DFT results

Calculations on Ru2Ba5O10 (C222_1) with r²SCAN yield an electron band mass of 4.80 m_e.